At the DD-PBE0 on HSE06 geometries level, a Zn dopant on an Al site in α-Al₂O₃ (charge +1, spin 1, about C3 symmetry, nucleus: Al with 6 O at 1.84 to 1.99 Å, 1.99 Å from the atom with the most spin) shows a quadrupole coupling constant CQ(²⁷Al) of 4.38 MHz and a Voronoi spin population of the atom of -0.010 electrons. According to r2SCAN on HSE06 geometries, an Al dopant on a Si site in beta-Si₃N₄ (charge 0, spin 1/2, about Cs symmetry, nucleus: Al with 4 N at 1.81 to 1.91 Å, part of the defect, 1.91 Å from the atom with the most spin) has a quadrupole coupling constant CQ(²⁷Al) of 7.05 MHz and a Voronoi spin population of the atom of -0.003 electrons. According to HSE06, the complex formed by a N vacancy and a C dopant on a N site in AlN (charge +3, spin 1/2, about Cs symmetry, nucleus: Al with 3 N at 1.87 to 1.88 Å and 1 C at 2.08 Å, 2.08 Å from the atom with the most spin, mean of 2 alike) has a quadrupole coupling constant CQ(²⁷Al) of 9.30 MHz, a quadrupole asymmetry parameter of 0.14, a Voronoi spin population of the atom of 0.055 electrons, a local s-channel spin population (PAW-sphere projection) of 0.003 electrons, an atomic p spin population ρp (PAW sphere) of 0.024 electrons and a Nd↑ − Nd↓ in the atom's PAW sphere of 0.011 electrons. According to PBEsol on HSE06 geometries, an Al dopant on a Si site in sinoite (Si₂N₂O) (charge +1, spin 1, about C1 symmetry, nucleus: Al with 1 O at 1.67 Å and 3 N at 1.79 to 1.90 Å, part of the defect, 1.88 Å from the atom with the most spin) (remark: the sign means little, as η is near 1) has a quadrupole coupling constant CQ(²⁷Al) of -9.62 MHz. At the PBEsol on HSE06 geometries level, the complex formed by a C dopant on a Si site and an Al dopant on a Si site in α-quartz SiO₂ (P3₂21, no. 154) (charge 0, spin 1/2, about C1 symmetry, nucleus: Al with 4 O at 1.70 to 1.84 Å, part of the defect, 3.62 Å from the atom with the most spin) shows a quadrupole coupling constant CQ(²⁷Al) of 12.7 MHz and a Voronoi spin population of the atom of 0.000 electrons. According to HSE06, the complex formed by a C interstitial and an Al dopant on a Si site in 4H-SiC (4H polytype, charge 0, spin 1/2, on the quasi-cubic site of Si, about Cs symmetry, nucleus: Al with 5 C at 1.94 to 2.17 Å, part of the defect, 2.17 Å from the atom with the most spin) has a quadrupole coupling constant CQ(²⁷Al) of 18.4 MHz, a quadrupole asymmetry parameter of 0.18, a Voronoi spin population of the atom of -0.001 electrons, a local s-channel spin population (PAW-sphere projection) of -0.001 electrons, an atomic p spin population ρp (PAW sphere) of -0.002 electrons and a Nd↑ − Nd↓ in the atom's PAW sphere of 0.001 electrons. At the DD-PBE0 on HSE06 geometries level, the complex formed by a Zn vacancy and an Al dopant on a Ga site in monoclinic InGaZnO₄ (P2/m, no. 10) (Ga and Zn ordered in rows, charge -1, spin 1/2, about C1 symmetry, nucleus: Al with 5 O at 1.81 to 1.99 Å, part of the defect, 3.98 Å from the atom with the most spin) (remark: this charge is never the stable one) shows a quadrupole coupling constant CQ(²⁷Al) of 2.08 MHz and a Voronoi spin population of the atom of 0.000 electrons. At the DD-PBE0 on HSE06 geometries level, an Al dopant on a Zr site in m-ZrO₂ (charge 0, spin 1/2, about C1 symmetry, nucleus: Al with 6 O at 1.86 to 2.11 Å, part of the defect, 2.11 Å from the atom with the most spin) (remark: a lower, rearranged state exists) shows a quadrupole coupling constant CQ(²⁷Al) of 6.31 MHz and a Voronoi spin population of the atom of -0.007 electrons. At the r2SCAN on HSE06 geometries level, an Al dopant on a Ge site in rutile GeO₂ (P4₂/mnm, no. 136) (charge 0, spin 1/2, about Cs symmetry, nucleus: Al with 6 O at 1.83 to 1.97 Å, part of the defect, 1.97 Å from the atom with the most spin) shows a quadrupole coupling constant CQ(²⁷Al) of -3.91 MHz and a Voronoi spin population of the atom of -0.006 electrons.